DFT results

asymmetric 46.4° grain boundary (12 -11 5)/(16 -3 -5) (Σ29) in fcc Ir; PBEsol + SOC + Landauer transport (remark: the same calculation in r2SCAN missed its lab check); specific resistance 0.629 fΩ m²; mean electron reflection probability (incident from the (12 -11 5) grain) 53.9 %; mean electron reflection probability (incident from the (16 -3 -5) grain) 55.4 %; Landauer conductance per area 0.8684 ×10¹⁵ S/m²